{"formula": "α-cristobalite SiO2(101) with 2.4 OSiMe3 and 2.4 OH per nm²", "case": "etch step (*O)Si(CH3)3 + HF(g) + HF(g) → *OH + HF(g) + SiF(CH3)3(g) (HF breaking the last Si-O back bond, with a second HF as the proton's relay), 1.63 nm² cell", "xc": "r2SCAN+rVV10", "Bader charge of the reacting O atom at the transition state [e]": -1.54, "Bader charge of the reacting Si atom at the transition state [e]": 3.01}
{"formula": "a-Al2O3 (7.2 OH/nm²)", "case": "reaction O-H* + HfCl4 → O-HfCl3* + HCl at a full inhibitor layer of ethanol (bound by EtOH + OH* → C2H5O* + H2O; 5.4 per nm²), less one molecule per cell,, 1.11 nm² supercell", "xc": "r2SCAN+rVV10", "remark": "one patch of a glass that a learned potential made; the slab has a lower form", "Bader charge of the reacting O atom at the transition state [e]": -1.54, "Bader charge of the reacting H atom at the transition state [e]": 0.42, "Bader charge of the reacting Hf atom at the transition state [e]": 2.56, "Bader charge of the reacting Cl atom at the transition state [e]": -0.41}
{"formula": "amorphous HfO2 with 6.7 OH per nm²", "case": "reaction Ru(tmm)(CO)3 → Ru(tmm)(CO)2* + CO (Ru(tmm)(CO)3 = tricarbonyl(trimethylenemethane)ruthenium) at a full inhibitor layer of ethanol (bound by EtOH + OH* → C2H5O* + H2O; 5.9 per nm²), less one molecule per cell,, 1.19 nm² cell", "xc": "r2SCAN+rVV10", "remark": "one patch of a glass that a learned potential made", "Bader charge of the reacting O atom at the transition state [e]": -1.30, "Bader charge of the reacting Ru atom at the transition state [e]": 0.85, "Bader charge of the reacting C atom at the transition state [e]": 1.06}
{"formula": "a-Ta2O5 (4.7 OH/nm²)", "case": "reaction O-[C5H13O2Si]* + Hf(NMe2)4 → O-Hf(NMe2)3* + [C5H13O2Si]NMe2 (Hf(NMe2)4 = tetrakis(dimethylamido)hafnium) at a full inhibitor layer of trimethoxy(propyl)silane (bound by Si(nPr)(OMe)3 + H* → SiC5H13O2* + CH4O; 1.6 per nm²), 1.27 nm² supercell", "xc": "r2SCAN+rVV10", "remark": "an unconfirmed saddle; one patch of a glass that a learned potential made; the slab has a lower form", "Bader charge of the reacting O atom at the transition state [e]": -1.31, "Bader charge of the reacting Si atom at the transition state [e]": 3.13, "Bader charge of the reacting Hf atom at the transition state [e]": 2.49, "Bader charge of the reacting N atom at the transition state [e]": -1.49}
{"formula": "β-Si3N4(0001) with 6.0 OH and 6.0 NH per nm², carrying the product of O-H* + Ru(EtCp)2 → O-Ru(EtCp)* + EtCpH", "case": "reaction Ru(EtCp)* + H2 → RuH(EtCp)* + H* (with that H on an atom that held the fragment), 1.50 nm² supercell", "xc": "r2SCAN+rVV10", "remark": "the slab has a lower form", "Bader charge of the reacting O atom at the transition state [e]": -1.45, "Bader charge of the reacting Ru atom at the transition state [e]": 0.65}
{"formula": "a-TiO2 (4.1 OH/nm²)", "case": "reaction Ru(dmbd)(CO)3 → Ru(dmbd)(CO)2* + CO (Ru(dmbd)(CO)3 = tricarbonyl(2,3-dimethylbutadiene)ruthenium), 1.46 nm² supercell", "xc": "r2SCAN+rVV10", "remark": "one patch of a glass that a learned potential made", "Bader charge of the reacting O atom at the transition state [e]": -1.16, "Bader charge of the reacting Ru atom at the transition state [e]": 0.89, "Bader charge of the reacting C atom at the transition state [e]": 1.09}
{"formula": "Ru (0001), bare", "case": "reaction phenol → OPh* + H* (by O-H scission), 1.01 nm² supercell", "xc": "r2SCAN+rVV10", "Bader charge of the reacting O atom at the transition state [e]": -1.10, "Bader charge of the reacting H atom at the transition state [e]": 0.21}